SrCO₃ (strontium carbonate) in R32 was studied in DFT (PBE), where its ρ equals 3.29 g/cm³, its energy relative to the most stable decomposition products equals 32 meV/atom and its E_coh per atom equals 6.03 eV atom⁻¹. Experiment gives SrCO3 (strontianite, Pnma) a density of 3.785 g/cm³ (299 K, X-ray cell volume).
Within DFT (PBE), ceria (CeO2) in Fm-3m (no spin) is found to have a ρ of 7.01 g/cm³ and an E_coh per atom of 6.97 eV atom⁻¹. Experiment gives CeO2 (Fm-3m) a density of 7132 kg/m³ (296 K).
Within r²SCAN+D4, As₂O₃ (diarsenic trioxide) in P2₁ is found to have a ρ of 3.89 g/cm³. Measurements on As2O3 (amorphous) find a density of 3738 kg/m³ (298 K).
CsB2F7 in Fmm2 was studied in DFT (PBE), where its ρ equals 2.69 g/cm³, its energy relative to the most stable decomposition products equals 15 meV/atom and its E_coh per atom equals 5.07 eV atom⁻¹.